DFT results

[PBEsol on HSE06 geometries] m-ZrO2, (Nb_Zr–Vac_O) defect complex, charge +2, spin 1/2, on the O site with 3 Zr at a mean 2.09 Å, about C1 symmetry, nucleus: Zr with 7 O at 2.05 to 2.28 Å, 3.4 Å from the atom with the most spin (remark: not checked against measurements): CQ(⁹¹Zr) = -30.6 MHz